crystal  system  theory  remark  result
H3PO4 attack on a TaO(OH)2-OTaO(OH)2 cluster representing Ta2O5 with Ta–O bond rupture in aqueous medium  4 further explicit waters, etchant at 1 mol/L, an alternative to the lowest path found, a path on which the metal first binds the new group  r²SCAN-D4/SMD//B3LYP-D4  this method missed its lab check; the vibrations don't confirm a saddle; the metal has fewer neighbors than in many solids, so may react far more easily than its film; the metal may hold too few waters; ωB97M-V's barriers on metals are below measured ones; forms with a further bridge, which can be much lower, were left out  activation free energy at 25 °C (largest rise from the reactants or any earlier minimum) 61.9 kJ/mol
the aqueous cleavage of the Si-Ge bond of Si(GeH3)2(OH)-GeH3 (a cluster model of SiGe) by OH⁻ with N(CH3)4⁺  3 further explicit waters, etchant at 1 mol/L, its parts already together, associative path  r²SCAN-D4/SMD//B3LYP-D4  this method missed its lab check; ωB97M-V's barriers for Ge and SiGe are far above those from measured etch rates  activation free energy at 25 °C (largest rise from the reactants or any earlier minimum) 56.5 kJ/mol; log10 of the pseudo-first-order Eyring rate constant per bond in s⁻¹ at 25 °C and 1 mol/L preassociated etchant 2.9
aqueous-phase hydrolysis of the Sc-N linkage by water in the ScCl2(H2O)-NHSc(OH)2(H2O) cluster representing ScN  3 further explicit waters, in pure water, hydrolysis  ωB97M-V/C-PCM//B3LYP-D4  this method missed its lab check; the metal has fewer neighbors than in many solids, so may react far more easily than its film; the metal may hold too few waters; ωB97M-V's barriers on metals are below measured ones; forms with a further bridge, which can be much lower, were left out  activation free energy at 25 °C (largest rise from the reactants or any earlier minimum) 73.2 kJ/mol; log10(k_Eyring/s⁻¹) per bond at 25 °C in pure water 0.0
Si-C bond breaking by acid hydrolysis (H3O⁺, aqueous) in the Si(OH)3-CH3 cluster model of a low-dielectric-constant organosilicate  6 further explicit waters, etchant at 1 mol/L, an alternative to the lowest path found, direct path with no adduct  LC-ωPBE-D3(BJ)/SMD//B3LYP-D4  this method missed its lab check; probably too high, as the hydronium must stay beside the bond  activation free energy at 25 °C (largest rise from the reactants or any earlier minimum) 179.3 kJ/mol
HF attack on a WO2(OH)-OWO2OH cluster representing WO3 with W–O bond rupture in aqueous medium  no further explicit waters, etchant at 1 mol/L, a path on which the metal first binds the new group  PBE0-D3(BJ)/SMD//B3LYP-D4  this method missed its lab check; the metal has fewer neighbors than in many solids, so may react far more easily than its film; the metal may hold too few waters; ωB97M-V's barriers on metals are below measured ones; forms with a further bridge, which can be much lower, were left out  activation free energy at 25 °C (largest rise from the reactants or any earlier minimum) 43.5 kJ/mol; log10 of the Eyring rate constant per bond (s⁻¹) at 25 °C and 1 M etchant 5.2
F⁻-mediated splitting of Sn(OH)-OSnOH (SnO model cluster) at its Sn–O bond under aqueous conditions  3 further explicit waters, etchant at 1 mol/L, a path on which the metal first binds the new group  LC-ωPBE-D3(BJ)/SMD//B3LYP-D4  this method missed its lab check; the metal has fewer neighbors than in many solids, so may react far more easily than its film; the metal may hold too few waters; ωB97M-V's barriers on metals are below measured ones; forms with a further bridge, which can be much lower, were left out  activation free energy at 25 °C (largest rise from the reactants or any earlier minimum) 30.2 kJ/mol; log10 of the Eyring rate constant per bond (s⁻¹) at 25 °C and 1 M etchant 7.5
the aqueous cleavage of the Si-O bond of Si(CF3)(OH)2-OSiH3 (a cluster model of a low-k film or a silane's monolayer) by HF2⁻  3 further explicit waters, etchant at 1 mol/L, associative path  LC-ωPBE-D3(BJ)/SMD//B3LYP-D4  this method missed its lab check  activation free energy at 25 °C (largest rise from the reactants or any earlier minimum) 33.6 kJ/mol; log10 of the Eyring rate constant per bond (s⁻¹) at 25 °C and 1 M etchant 6.9
HF attack on a SiF3-OSi(OH)3 cluster representing SiO2 with Si–O bond rupture in aqueous medium  2 further explicit waters, etchant at 1 mol/L, associative path  r²SCAN-D4/SMD//B3LYP-D4  this method missed its lab check  activation free energy at 25 °C (largest rise from the reactants or any earlier minimum) 38.1 kJ/mol; log10 of the Eyring rate constant per bond (s⁻¹) at 25 °C and 1 M etchant 6.1
aqueous-phase oxidation of the Si-Si bond of SiH3-SiH3 (Si cluster model) by HO2⁻  4 further explicit waters, etchant at 1 mol/L, multistep oxidation  DLPNO-CCSD(T)/CBS//B3LYP-D4 plus ωB97M-V/SMD solvation  this method missed its lab check  activation free energy at 25 °C (largest rise from the reactants or any earlier minimum) 49.0 kJ/mol; log10 of the Eyring rate constant per bond (s⁻¹) at 25 °C and 1 M etchant 4.2
breaking of the boron–oxygen bond of B(OH)2–OSi(OH)3, a molecular model of borosilicate glass, by the F⁻ anion in water  2 further explicit waters, etchant at 1 mol/L, associative path  ωB97M-V/C-PCM//B3LYP-D4  this method missed its lab check  activation free energy at 25 °C (largest rise from the reactants or any earlier minimum) 77.5 kJ/mol; log10 of the Eyring rate constant per bond (s⁻¹) at 25 °C and 1 M etchant -0.8
the aqueous cleavage of the Ge-N bond of GeF3-NHGe(OH)3 (a cluster model of the oxidised surface of a nitride of Ge) by F⁻  3 further explicit waters, etchant at 1 mol/L, an alternative to the lowest path found, associative path  r²SCAN-D4/SMD//B3LYP-D4  this method missed its lab check  activation free energy at 25 °C (largest rise from the reactants or any earlier minimum) 49.8 kJ/mol
aqueous cleavage of the Si-N bond of Si(SiH3)3-NHSiH3 (a cluster model of silicon-rich nitride) by water  3 further explicit waters, in pure water, an alternative to the lowest path found, direct path with no adduct  ωB97M-V/C-PCM//B3LYP-D4  this method missed its lab check; ωB97M-V's Si-N barriers are far below those from measured etch rates  activation free energy at 25 °C (largest rise from the reactants or any earlier minimum) 113.5 kJ/mol
the aqueous cleavage of the Si-O bond of SiH(GeH3)2-OH (a cluster model of SiGe) by water  3 further explicit waters, in pure water, associative path  ωB97M-V/C-PCM//B3LYP-D4  this method missed its lab check  activation free energy at 25 °C (largest rise from the reactants or any earlier minimum) 97.3 kJ/mol; log10(k_Eyring/s⁻¹) per bond at 25 °C in pure water -4.2
HBr attack on a Zn(OH)(H2O)2-SeH cluster representing ZnSe with Zn–Se bond rupture in aqueous medium  3 further explicit waters, etchant at 1 mol/L, its parts already together, a path on which the metal first binds the new group  LC-ωPBE-D3(BJ)/SMD//B3LYP-D4  this method missed its lab check; the metal has fewer neighbors than in many solids, so may react far more easily than its film; the metal may hold too few waters; ωB97M-V's barriers on metals are below measured ones  activation free energy at 25 °C (largest rise from the reactants or any earlier minimum) 56.6 kJ/mol; log10 of the pseudo-first-order Eyring rate constant per bond in s⁻¹ at 25 °C and 1 mol/L preassociated etchant 2.9
oxidative attack of H2O2 on the Si–Si bond of the SiGe model cluster SiF3-Si(SiH3)(GeH3)2 in aqueous solution  3 further explicit waters, etchant at 1 mol/L, multistep oxidation  ωB97M-V/SMD//B3LYP-D4  this method missed its lab check  activation free energy at 25 °C (largest rise from the reactants or any earlier minimum) 65.1 kJ/mol; log10 of the Eyring rate constant per bond (s⁻¹) at 25 °C and 1 M etchant 1.4; log_10 of the per-bond second-order Eyring rate constant (M⁻¹ s⁻¹) at 25 °C in the dilute limit 1.4
Si–Si bond cleavage by water in the Si cluster model SiF3-SiH2SiH3 in the aqueous phase  3 further explicit waters, in pure water, associative path  LC-ωPBE-D3(BJ)/SMD//B3LYP-D4  this method missed its lab check  activation free energy at 25 °C (largest rise from the reactants or any earlier minimum) 100.8 kJ/mol; log10(k_Eyring/s⁻¹) per bond at 25 °C in pure water -4.9
Ge-Ge bond oxidation of Ge(GeH3)3-GeH3 (germanium cluster model) by H2O2 with HCl in aqueous solution  3 further explicit waters, etchant at 1 mol/L, its parts already together, one-step oxidation  PBE0-D3(BJ)/SMD//B3LYP-D4  this method missed its lab check; ωB97M-V's barriers for Ge and SiGe are far above those from measured etch rates  activation free energy at 25 °C (largest rise from the reactants or any earlier minimum) 128.6 kJ/mol; log10 of the pseudo-first-order Eyring rate constant per bond in s⁻¹ at 25 °C and 1 mol/L preassociated etchant -9.7
HF attack on an In(OH)2(H2O)-AsH2 cluster representing InAs with In–As bond rupture in aqueous medium  6 further explicit waters, etchant at 1 mol/L, a path on which the metal first binds the new group  r²SCAN-D4/SMD//B3LYP-D4  this method missed its lab check; the metal has fewer neighbors than in many solids, so may react far more easily than its film; the metal may hold too few waters; ωB97M-V's barriers on metals are below measured ones  ΔG‡ at 25 °C (maximum rise in G from the reactants or any prior on- or off-path minimum) 84.9 kJ/mol; log10 of the Eyring rate constant per bond (s⁻¹) at 25 °C and 1 M etchant -2.1
the aqueous cleavage of the Si-O bond of Si(OH)3-OSi(OH)3 (a cluster model of SiO2) by HF  no further explicit waters, etchant at 1 mol/L, associative path  ωB97M-V/C-PCM//B3LYP-D4  this method missed its lab check  activation free energy at 25 °C (largest rise from the reactants or any earlier minimum) 100.0 kJ/mol; log10 of the Eyring rate constant per bond (s⁻¹) at 25 °C and 1 M etchant -4.7
cleavage of the Si-N bond in Si(OH)3-NHSiH3 (a Si3N4 model cluster) by aqueous F⁻  4 further explicit waters, etchant at 1 mol/L, an alternative to the lowest path found, associative path  LC-ωPBE-D3(BJ)/SMD//B3LYP-D4  this method missed its lab check; ωB97M-V's Si-N barriers are far below those from measured etch rates  activation free energy at 25 °C (largest rise from the reactants or any earlier minimum) 62.5 kJ/mol
Sn-N scission by HF at an oxidized Sn nitride surface (aqueous, cluster model Sn(OH)3-NHSn(OH)3)  3 further explicit waters, etchant at 1 mol/L, a path on which the metal first binds the new group  ωB97M-V/C-PCM//B3LYP-D4  this method missed its lab check; the metal has fewer neighbors than in many solids, so may react far more easily than its film; the metal may hold too few waters; ωB97M-V's barriers on metals are below measured ones; forms with a further bridge, which can be much lower, were left out  activation free energy at 25 °C (largest rise from the reactants or any earlier minimum) 69.3 kJ/mol; log10 of the Eyring rate constant per bond (s⁻¹) at 25 °C and 1 M etchant 0.7
the aqueous cleavage of the Si-N bond of SiF3-N(SiH3)2 (a cluster model of silicon nitride) by water (helped by acetic acid)  3 further explicit waters, etchant at 1 mol/L, associative path  PBE0-D3(BJ)/SMD//B3LYP-D4  this method missed its lab check; ωB97M-V's Si-N barriers are far below those from measured etch rates  activation free energy at 25 °C (largest rise from the reactants or any earlier minimum) 41.6 kJ/mol; log10 of the Eyring rate constant per bond (s⁻¹) at 25 °C and 1 M etchant 5.5
the aqueous cleavage of the Si-Br bond of SiH2(SiH3)-Br (a cluster model of silicon after a halogen's etch) by water (helped by HF)  3 further explicit waters, etchant at 1 mol/L, an alternative to the lowest path found, direct path with no adduct  LC-ωPBE-D3(BJ)/SMD//B3LYP-D4  this method missed its lab check; rough, as a constrained structure stands in for a saddle  activation free energy at 25 °C (largest rise from the reactants or any earlier minimum) 31.2 kJ/mol
the aqueous cleavage of the Si-O bond of Si(OH)3-OHf(OH)3 (a cluster model of a silicate of Hf) by H3PO4  3 further explicit waters, etchant at 1 mol/L, associative path  ωB97M-V/SMD//B3LYP-D4  this method missed its lab check; the metal has fewer neighbors than in many solids, so may react far more easily than its film; the metal may hold too few waters; forms with a further bridge, which can be much lower, were left out  activation free energy at 25 °C (largest rise from the reactants or any earlier minimum) 73.9 kJ/mol; log10 of the Eyring rate constant per bond (s⁻¹) at 25 °C and 1 M etchant -0.1
aqueous cleavage of the Sn-O bond of Sn(CH3)(OH)2-OSn(OH)2CH3 (a cluster model of a tin-oxo resist) by HF with H3O⁺  3 further explicit waters, etchant at 1 mol/L, its parts already together, a path on which the metal first binds the new group  LC-ωPBE-D3(BJ)/SMD//B3LYP-D4  this method missed its lab check; the metal has fewer neighbors than in many solids, so may react far more easily than its film; the metal may hold too few waters; ωB97M-V's barriers on metals are below measured ones; forms with a further bridge, which can be much lower, were left out  activation free energy at 25 °C (largest rise from the reactants or any earlier minimum) 36.5 kJ/mol; log10 of the pseudo-first-order Eyring rate constant per bond in s⁻¹ at 25 °C and 1 mol/L preassociated etchant 6.4
aqueous-phase hydrolysis of the Ge-O linkage by H3O⁺ in the Ge(OGeH3)2(OH)-OGeH3 cluster representing GeO2  3 further explicit waters, etchant at 1 mol/L, an alternative to the lowest path found, associative path  r²SCAN-D4/SMD//B3LYP-D4  this method missed its lab check; probably too high, as the hydronium must stay beside the bond  activation free energy at 25 °C (largest rise from the reactants or any earlier minimum) 47.0 kJ/mol
oxidation of the Ge–H bond in the SiGe cluster model Ge(GeH3)(SiH3)2–H by HO2⁻ in water  3 further explicit waters, etchant at 1 mol/L, one-step oxidation  ωB97M-V/C-PCM//B3LYP-D4  this method missed its lab check; probably too high, as this functional overestimates saddles with a long O-O bond; ωB97M-V's barriers for Ge and SiGe are far above those from measured etch rates  activation free energy at 25 °C (largest rise from the reactants or any earlier minimum) 139.4 kJ/mol; log10 of the Eyring rate constant per bond (s⁻¹) at 25 °C and 1 M etchant -11.6
aqueous-phase oxidation of the Si-Si bond of SiH3-SiH3 (Si cluster model) by Cl2  3 further explicit waters, etchant at 1 mol/L, one-step oxidation  ωB97M-V/SMD//B3LYP-D4  this method missed its lab check  activation free energy at 25 °C (largest rise from the reactants or any earlier minimum) 98.9 kJ/mol; log10 of the Eyring rate constant per bond (s⁻¹) at 25 °C and 1 M etchant -4.5; log_10 of the per-bond second-order Eyring rate constant (M⁻¹ s⁻¹) at 25 °C in the dilute limit -4.5
Si(SiH3)2(OH)-H cluster (silicon model) with its Si-H bond oxidized by H2O2 and F⁻ in aqueous solution  3 further explicit waters, etchant at 1 mol/L, its parts already together, an alternative to the lowest path found, multistep oxidation  DLPNO-CCSD(T)/CBS//B3LYP-D4 plus ωB97M-V/SMD solvation  this method missed its lab check  activation free energy at 25 °C (largest rise from the reactants or any earlier minimum) 92.4 kJ/mol
cleavage of the Si-N bond in SiF3-N(SiH3)2 (a Si3N4 model cluster) by aqueous F⁻  1 further explicit water, etchant at 1 mol/L, an alternative to the lowest path found, associative path  LC-ωPBE-D3(BJ)/SMD//B3LYP-D4  this method missed its lab check; rough, as a constrained structure stands in for a saddle; with so few waters the barrier may be far off; ωB97M-V's Si-N barriers are far below those from measured etch rates  activation free energy at 25 °C (largest rise from the reactants or any earlier minimum) 70.1 kJ/mol
aqueous-phase scission of the niobium–oxygen bond in NbO(OH)2-ONbO(OH)2 (a molecular model for Nb2O5) by the HF2⁻ ion  3 further explicit waters, etchant at 1 mol/L, an alternative to the lowest path found, a path on which the metal first binds the new group  ωB97M-V/C-PCM//B3LYP-D4  this method missed its lab check; rough, as a constrained structure stands in for a saddle; the metal has fewer neighbors than in many solids, so may react far more easily than its film; the metal may hold too few waters; ωB97M-V's barriers on metals are below measured ones; forms with a further bridge, which can be much lower, were left out  activation free energy at 25 °C (largest rise from the reactants or any earlier minimum) 66.4 kJ/mol
the aqueous oxidation of the In-As bond of In(OH)2(H2O)-AsH2 (a cluster model of InAs) by H2O2  2 further explicit waters, etchant at 1 mol/L, an alternative to the lowest path found, multistep oxidation  ωB97M-V/C-PCM//B3LYP-D4  this method missed its lab check; probably too high, as this functional overestimates saddles with a long O-O bond; the metal has fewer neighbors than in many solids, so may react far more easily than its film; the metal may hold too few waters; ωB97M-V's barriers on metals are below measured ones  activation free energy at 25 °C (largest rise from the reactants or any earlier minimum) 135.4 kJ/mol